{"formula": "ZnTiNb2O8", "sg": "C2/c", "xc": "DFT (r2SCAN)", "density [g/cm³]": 5.35, "formation energy ΔEcp relative to the most competing phases [meV per atom]": 5, "cohesive energy Ec [eV per atom]": 6.27}
{"formula": "SbAsSe3", "sg": "Pnma, #62", "case": "antimony self-interstitial", "xc": "a hydrogen-like model (on r2SCAN+rVV10's band mass)", "remark": "a hydrogen-like estimate", "donor level below the CBM (HSE06) [eV]": 0.00}
{"formula": "Ta54B", "sg": "P4/mmm", "case": "no spin", "xc": "DFT (r2SCAN)", "average volume per atom [A^3/atom]": 17.9}
{"formula": "ZrTaN3", "sg": "Pnma, #62", "xc": "hybrid DFT (HSE06)", "energy cost of the most favourable interchange of two atoms of different species [eV]": 0.72}
{"formula": "ScRh3Si2", "sg": "P6/mmm, #191", "xc": "DFT (r2SCAN)", "density [g/cm³]": 7.42, "formation energy ΔEcp relative to the most competing phases [meV per atom]": 111, "cohesive energy Ec [eV per atom]": 5.89, "DOS at the Fermi level [per eV per atom]": 0.28}
{"formula": "La10Si8O3", "sg": "P6/mmm, #191", "xc": "DFT (r2SCAN)", "elongation of the equilibrium crystal shape": 1.21, "flatness of the equilibrium crystal habit": 1, "percentage area of the main crystallographic form in the equilibrium habit [%]": 48, "weighted surface energy γ̄ (Wulff shape) [J/m²]": 0.98, "formation energy of a 5-nanometer particle [eV per atom]": -1.306, "sphericity (Wulff construction)": 0.95}
{"formula": "ScSI", "sg": "Pmmn, #59", "xc": "DFT (r2SCAN)", "optical dielectric constant calculated with r2SCAN": 5.78}
{"formula": "Cd3ZnTe4", "sg": "I-42m", "xc": "hybrid DFT (HSE06)", "theoretical minimum direct band gap [eV]": 1.64}
{"formula": "Cs2MnS2", "sg": "Ibam, #72", "case": "(130) facet", "xc": "DFT (r2SCAN)", "surface energy γ [J/m²]": 0.19}
{"formula": "hexagonal TaB2", "case": "(11-22) facet", "xc": "DFT (r2SCAN)", "surface energy γ [J/m²]": 1.70}
{"formula": "GaSb24As7S48", "sg": "Cm, #8", "xc": "r2SCAN+D4", "theoretical E_gap [eV]": 1.55}
{"formula": "Y3Zn7Ga4", "sg": "C2/m, #12", "case": "interstitial phosphorus atom", "xc": "DFT (r2SCAN)", "relaxation volume of one P interstitial [Å³]": 24.4, "change in total magnetization of the cell upon insertion of one P atom [Bohr magnetons]": 0.00}